Within r2SCAN, magnesium metasilicate post-perovskite is found to have a c-axis hole mass mh,c of 1.9 m_e, a hole mass along the a-axis of 1.9 m_e and a b-axis hole effective mass of 12 m_e. NiNb2O6 (Pbcn) was studied in r2SCAN+U, where its c-axis hole mass mh,c equals 1.6 m_e, its hole mass along the a-axis equals 7.6 m_e and its b-axis hole effective mass equals 12 m_e. Within r2SCAN, TlPuHF6 (P1) is found to have a hole effective mass at 9° from [011] of 1.9 m_e and a hole effective mass at 4° from the a axis of 5.9 m_e. Within r2SCAN+rVV10, Rb4PoSe (P4/mmm) is found to have an in-plane (ab) hole effective mass of 4.4 m_e and a c-axis hole mass mh,c of 20 m_e. ordered MgTe0.5Se0.5 (R-3m) was studied in r2SCAN, where its in-plane (ab) hole effective mass equals 0.44 m_e and its c-axis hole mass mh,c equals 6.3 m_e. KCaRuCl6 (P-31c) was studied in r2SCAN+rVV10, where its in-plane (ab) hole effective mass equals 13 m_e and its c-axis hole mass mh,c equals 35 m_e. Within r2SCAN+U, TlMn(CO3)2 (P-1) is found to have a mh* (20° from b*) of 3.8 m_e, a valence-band hole effective mass at an angle of 19° to the reciprocal axis c* of 6.7 m_e and a hole effective mass at 18° from [1−1−1] of 19 m_e. Within r2SCAN+rVV10, SbP2O6F2 (P-3) is found to have an in-plane (ab) hole effective mass of 12 m_e.